DFT results

Ag₃Al₄IrTa₄ (Amm2, orthorhombic), under 10 GPa / DFT (r2SCAN) / density of states within about 0.4 eV of the Fermi level: 0.496 states/eV per atom
AuBiTe (C2/c, monoclinic), at the lattice parameters of AuSbTe / DFT (PBEsol) (remark: doubtful: it relaxed to a cell whose proportions differ from the given one's by over 8%) / density of states within about 0.4 eV of the Fermi level: 0.356 states/eV per atom
MnSe₅Ta (P2₁/m, monoclinic) / DFT (PBEsol) (remark: not the ground state) / density of states within about 0.4 eV of the Fermi level: 0.308 states/eV per atom / spin polarisation near the Fermi level: 51.89 % / largest spin moment on one atom: 3.850 μB
UOsGa5 (P4/mmm), +2% biaxial strain in the (100) plane / DFT (PBEsol) / density of states within about 0.4 eV of the Fermi level: 0.831 states/eV per atom / largest spin moment on one atom: 1.700 μB / energy relative to the unstrained cell: 10.87 meV/atom / mean in-plane stress, positive in tension: 4.699 GPa